Computed values

Ba2InTeSe5 [Cmc21] by r2SCAN+rVV10 => formation energy from the elements -1.28 eV atom⁻¹